First-principles data

- monoclinic Ge5Se6 (C2/m): PBEsol smallest principal value of the phonon-limited resistivity tensor at 300 K 99.18 μΩ-cm, ρ_max/ρ_min over crystal directions 1.13, phonon-limited electrical resistivity at 77 K from the Ziman formula 21.02 μΩ-cm, temperature coefficient of the phonon-limited resistivity at 300 K 0.346 % per K, electron mean free time in the Drude model at 300 K 4.9 fs, Drude plasma frequency ωp from PBEsol 3.09 eV
- cubic Rb2LiScCl6 (Fm-3m): HSE06 theoretical smallest direct band-gap energy Eg,dir 5.35 eV
- CrSnSe3 (R-3): r²SCAN+rVV10 (remark: the magnetic order is undecided) largest local moment 2.97 μB, magnetization 0.29 T, FM stabilisation energy against the most favourable competing order 6 meV per magnetic atom
- trigonal lithium hexachlorozirconate (Li2ZrCl6) (P-31m): r²SCAN+rVV10 magnetic moment 0.00 Bohr magnetons per atom
- Mo5Ge3 (I4/mcm), (110) surface: PBEsol surface energy 1.92 J/m²
- zincblende aluminium arsenide (F-43m): r²SCAN r2SCAN λep at a hole doping of 0.05 h⁺/atom 0.295, logarithmic average phonon frequency ω_log at 0.05 holes per atom in r2SCAN 20.6 meV, r2SCAN-based critical temperature for superconductivity in anisotropic theory under p-type doping of 0.05 holes per atom 0.0 K, r2SCAN Tc for p-type doping of 0.05 holes per atom 0.0 K
- tetragonal MgBeTe2 (I-42d): r²SCAN ρ 4.31 g/cm^3, signed distance to the hull of all other phases (positive above) 38 meV per atom, atomization energy per atom 3.24 eV atom⁻¹
- cubic Co7Ir(110) slab (Fm-3m): r²SCAN surface energy 2.61 J/m²